DFT results

interstitial H near the interface of SiO2 on Si(110), 4.4 Å into the amorphous SiO2 from interface 1, bonded to 1 O at charge +1, bonded to 1 Si at charge -1, Fermi level at the VBM of Si, against H2 molecules; HISS (remark: one site in one model; its depth differs with its charge; not checked against measurements); formation energy (charge +1) 0.55 eV
gaseous Al(OH)(Me-amd)2⁺, doublet, cation of: bis(N,N'-dimethylacetamidinato)(hydroxo)aluminium; ωB97X-D3(BJ); Hirshfeld charge on the Al atom 0.53 e; Hirshfeld charge on the hydroxo ligand -0.26 e; least positive Hirshfeld charge on one N,N'-dimethylacetamidinato ligand 0.06 e; most positive Hirshfeld charge on one N,N'-dimethylacetamidinato ligand 0.67 e; Hirshfeld spin population on the Al atom 0.02; Hirshfeld spin population on the hydroxo ligand 0.01